bare GaN(10-10) surface, reaction AlCl3(g) → AlCl2* + Cl* (dissociative adsorption; AlCl2 goes to the N atom and Cl to the Ga atom) at two top atoms that surface each other across a trough (bare Ga and bare N), 1.32 nm² cell
functional: rev-vdW-DF2//r2SCAN+rVV10
remark: not checked against measurements
precursor-state adsorption energy before reaction (negative = bound): -3.05 eV
reaction energy ΔE, separated reactants → product: -2.95 eV

SiMe3(NEt2) adsorbed on 4H-SiC(0001), with one OH on each top Si atom, coverage 1.02 per nm², intact
functional: r2SCAN+rVV10
remark: not checked against measurements; an idealized termination
ΔE_ads (negative means binding): -0.61 eV

Ga–P hydrolysis (cluster: Ga(OH)2(H2O)-PH2, model for: GaP, reagent and solvent: water), no further explicit waters, etchant at 1 mol/L, hydrolysis
functional: ωB97M-V/SMD//B3LYP-D4
remark: this method missed its lab check; includes the metal's uptake of water; the metal may hold too few waters
ΔG_RC relative to isolated reactants (T = 25 °C): 4.7 kJ/mol
Gibbs energy of the first transition state relative to the separated reactants (2 H transfers, 25 °C): 87.4 kJ/mol
Gibbs free energy of the intermediate (bond intact, no new ligand other than water on the metal) relative to the separated reactants at 25 °C: 18.0 kJ/mol
ΔG of the product complex vs. separated reactants (25 °C): 6.2 kJ/mol

a-Si3N4 with 4.3 NH2/nm² and 4.3 NH/nm², reaction Mo(CO)6 → MoC6O6(NH2)* (in which the surface's Si-N bond parts, with what it took from the surface in brackets) at a full inhibitor layer of methanesulfonic acid (bound by MeSO3H + NH2* → CH3SO3* + NH3; 3.4 per nm²), 1.16 nm² cell
functional: optB88-vdW//r2SCAN+rVV10
remark: not checked against measurements; an unconfirmed saddle; its edge-sharing tetrahedra may be unusually reactive; one patch of a glass that a learned potential made; the slab has a lower form
apparent barrier (transition state vs. separated reactants): 1.70 eV
transition-state energy relative to the adsorbed state: 2.50 eV
E_TS(inhibited) − E_TS(uninhibited), each at its best site: 0.80 eV

amorphous 5:1:3 indium-gallium-zinc oxide, O atom (bonded to 2 In and 2 Zn at 1.97 to 2.19 Å), defect-free, quenched sample 3
functional: LAK on r2SCAN geometries
remark: such values missed their lab check; a learned potential made the glass
nuclear quadrupole coupling constant C_Q of ¹⁷O: 1.37 MHz

fluorinated β-phase Ga2O3(010) with 11.6 F per square nanometre, ligand transfer F* + Al(CH3)3 → CH3* + AlF(CH3)2, which hands CH3 to a top Ga atom (originally bonded to 3 F and 2 O), 1.37 nm² cell
functional: r2SCAN+rVV10
remark: this method missed its lab check on barriers; a ligand has nearly transferred in the adsorbed state; the saddle may be that of another motion; the surface is metastable, as it has a lower form
intrinsic barrier from the adsorbed state: 0.21 eV

aqueous-phase Si–O bond rupture by HF2⁻ in a strained SiO2 model (Si(OH)2-O unit of the Si(OH)2O(SiH2O)2 ring), 3 further explicit waters, etchant at 1 mol/L, associative path
functional: PBE0-D3(BJ)/SMD//B3LYP-D4
remark: this method missed its lab check
maximum Gibbs energy rise from the reactants or any minimum to a later transition state at 25 °C: 47.4 kJ/mol
lg(k/s⁻¹) per bond from Eyring theory at 25 °C and c(etchant) = 1 mol/L: 4.5

SiH4* → SiH3* + H* on Si-precovered Ni/Si-terminated NiSi(111) (2.6 Si/nm²), 1.16 nm² cell
functional: r2SCAN+rVV10//rev-vdW-DF2
remark: the same calculation in rev-vdW-DF2 missed its lab check on clean surfaces' barriers
forward barrier E_a,fwd, referenced to the adsorbed reactant: 0.27 eV
activation energy of the reverse reaction from the separately adsorbed products: 1.18 eV
TS energy vs. gas-phase reactant: 0.05 eV

amorphous 4:1:1 indium-gallium-zinc oxide, H atom (neighbours In at 1.79 Å (which has 4 O), In at 2.39 Å (5 O); nearest O at 2.62 and 2.63 Å) at an O vacancy holding one H (charge +1; as H on metal; the missing O was bonded to 4 In; nearest metals In at 2.0 Å, In at 2.3 Å, In at 2.6 Å, In at 2.6 Å and In at 3.5 Å)
functional: HSE06 on r2SCAN geometries
remark: such values missed their lab check, which had only other elements; a learned potential made the glass
quadrupolar coupling C_Q(²H): 0.055 MHz
electric-field-gradient (EFG) asymmetry η: 0.10

amorphous In-Ga-Zn oxide (In:Ga:Zn = 1:3:2), In atom (bonded to 5 O at 2.05 to 2.35 Å), defect-free, quenched sample 4
functional: LAK on r2SCAN geometries
remark: such values missed their lab check, which had only other elements; a learned potential made the glass
nuclear quadrupole interaction constant C_Q(¹¹⁵In): 186 MHz

gaseous tetrakis(trifluorophosphine)nickel (Ni(PF3)4), P atom (bonded to 3 F and Ni; one of 4 alike), isolated molecule
functional: r2SCAN on r2SCAN+rVV10 geometries
ground-state q_Bader(P): 2.43 e
P Bader charge (core-hole state, incl. hole charge): 2.28 e

Ta(NMe2)5 adsorbed on amorphous Al2O3 with 7.2 OH per nm², coverage 0.45 per nm², intact
functional: r2SCAN+rVV10
remark: not checked against measurements; partly dissociated, with a bond stretched by over 18%; one small patch, and a learned potential made the glass; the surface is metastable, as it has a lower form; at best metastable, as a reacted form is lower in r2SCAN+rVV10; a bond of the surface opens
ΔE_ads (negative means binding): -1.61 eV